First-principles data

Within r2SCAN, orthorhombic AlIrLa (space group Pbcm) is found to have an average QTAIM charge of La of 1.38 e, an average QTAIM charge of Ir of -2.89 e and an average QTAIM charge of Al of 1.50 e.
Within r2SCAN, rhombohedral Sn6AuPt3 (space group R-3m) is found to have a wavelength of the dip in R(λ) of 630 nm and a reflectivity at the dip of 58 %.
Within r2SCAN, orthorhombic AlRh2Y2 (space group Immm) is found to have a real dielectric function ε_1(633 nm) of 1.5 and an ε_2 at 633 nm of 15.
Tl3MgIn3Br8 (space group R-3m) was studied in r2SCAN+rVV10, where its closest Mg–Br contact distance equals 2.72 Å, its closest In–Br contact distance equals 3.24 Å and its closest Tl–Br contact distance equals 3.27 Å.
orthorhombic Pd2NiSc5 (space group Pbam) was studied in r2SCAN, where its volume per atom equals 19 Å3/atom.
Within r2SCAN, LaPd4As2 (space group P42/mnm) is found to have a N(E_F) of 0.60 per eV per atom.
Within r2SCAN+rVV10, hexagonal BiK2Cs4As (space group P-6m2) is found to have a ⟨V_Bader⟩(Cs) of 44.9 Å^3, a ⟨V_Bader⟩(K) of 27.4 Å^3, a ⟨V_Bader⟩(Bi) of 73.5 Å^3 and a ⟨V_Bader⟩(As) of 63.4 Å^3.
Within r2SCAN+rVV10, monoclinic Sn2Zn2SbAs3 (space group C2) is found to have a stiffness matrix element C44 of 43.7 GPa, a stiffness matrix element C55 of 30.1 GPa, a stiffness matrix element C66 of 43.0 GPa, a stiffness matrix element C15 of -10.2 GPa, a stiffness matrix element C25 of -0.1 GPa and a stiffness matrix element C35 of 10.3 GPa.
tetragonal PdSrAs (space group I4_1md) was studied in r2SCAN, where its electric field gradient V_zz at Sr equals -1.09 ×10²¹ V/m², its EFG asymmetry parameter η at the Sr site equals 0.01, its unsigned quadrupole coupling constant (QCC) of Sr equals 8.02 MHz, its highest nuclear quadrupole resonance frequency of strontium equals 1.34 MHz, its electric field gradient V_zz at As equals -5.46 ×10²¹ V/m² and its EFG asymmetry parameter η at the As site equals 0.43.
tetragonal NiNaRb2F6 (space group I4/mmm) was studied in GW (G0W0@r2SCAN), where its calculated smallest valence-to-conduction band separation at the same k-point equals 3.78 eV, its calculated band gap with SOC equals 3.78 eV, its magnitude of the valence-band-edge exchange splitting equals 0.26 eV, its absolute energy difference between the majority- and minority-spin CBMs equals 1.02 eV, its Z factor at the valence band edge equals 0.73 and its CBM quasiparticle weight Z equals 0.71.
tetragonal TiZrSi (space group P4/nmm) was studied in r2SCAN, where its electron occupation of the 4d subshell per zirconium atom equals 3.1, its E_F-referenced center of mass of the occupied Zr 4d partial DOS equals -1.73 eV, its electron occupation of the 3d subshell per titanium atom equals 3.0, its E_F-referenced center of mass of the occupied Ti 3d partial DOS equals -1.45 eV, its electron occupation of the 3p subshell per silicon atom equals 3.2 and its E_F-referenced center of mass of the occupied Si 3p partial DOS equals -2.68 eV.
Y4BiSb2As (space group P2/m) was studied in r2SCAN+rVV10, where its mean imaginary part of the interband dielectric function from 800 to 2500 nm equals 8.5.
Within r2SCAN, Cs2Li2HfS4 (space group C2/m) is found to have a volume per atom of 24 Å3/atom.
Within r2SCAN, Y2MgRh4Sn3 (space group P-4m2) is found to have a ⟨V_Bader⟩(Y) of 16.8 Å^3, a ⟨V_Bader⟩(Mg) of 6.0 Å^3, a ⟨V_Bader⟩(Rh) of 24.5 Å^3 and a ⟨V_Bader⟩(Sn) of 22.0 Å^3.
Within r2SCAN, YCr6Ge6 (space group Amm2) is found to have a N(E_F) of 0.32 per eV per atom.
Within r2SCAN+rVV10, Y8SiAs3Te4 (space group R-3m) is found to have a 400–700 nm absorption cross section per volume of a sphere in water in the small-particle limit of 12 μm²/μm³ and a 700–1350 nm absorption cross section per volume of a sphere in water in the small-particle limit of 12 μm²/μm³.
tetragonal AuLiCs2Cl6 (space group I4/mmm) was studied in r2SCAN+rVV10 shifted to the HSE06 gap, where its calculated absorption onset relative to the band gap equals 0.19 eV, its photon energy at which the direct absorption coefficient reaches 10 μm⁻¹ equals 2.57 eV, its α at 589 nm (direct transitions only) equals 0.00 per μm and its theoretical maximum power conversion efficiency of a 0.5 μm thick solar cell from direct absorption equals 11.2 %.
rhombohedral Sm was studied in r2SCAN, where its N(E_F) equals 1.07 per eV per atom.
Within r2SCAN, rhombohedral K2ZrB2O6 (space group R-3m) is found to have an electric field gradient V_zz at O of -6.24 ×10²¹ V/m², an EFG asymmetry parameter η at the O site of 0.83, an unsigned quadrupole coupling constant (QCC) of O of 3.86 MHz and a highest nuclear quadrupole resonance frequency of oxygen of 1.05 MHz.
Within r2SCAN+rVV10, triclinic PuNaH2Br8 (space group P-1) is found to have an electric field gradient V_zz at Na of -0.129 ×10²¹ V/m², an EFG asymmetry parameter η at the Na site of 0.69, an unsigned quadrupole coupling constant (QCC) of Na of 0.324 MHz, a highest nuclear quadrupole resonance frequency of sodium of 0.174 MHz, an electric field gradient V_zz at H of 1.77 ×10²¹ V/m² and an EFG asymmetry parameter η at the H site of 0.02.
orthorhombic CdRa2As2 (space group Cmc2_1) was studied in r2SCAN+rVV10, where its electron band mass equals 0.12 m_e.
Within r2SCAN, monoclinic ZrSc2Na3S6 (space group C2/m) is found to have a closest Zr–S contact distance of 2.60 Å, a closest Sc–S contact distance of 2.61 Å and a closest Na–S contact distance of 2.84 Å.
orthorhombic PtV3B4 (space group Pmmm) was studied in r2SCAN, where its bulk modulus B equals 274 GPa.
Within r2SCAN, monoclinic Ti6CP2 (space group C2/m) is found to have a stiffness matrix element C44 of 121 GPa, a stiffness matrix element C55 of 106 GPa, a stiffness matrix element C66 of 118 GPa, a stiffness matrix element C15 of -8.5 GPa, a stiffness matrix element C25 of 3.1 GPa and a stiffness matrix element C35 of 10.5 GPa.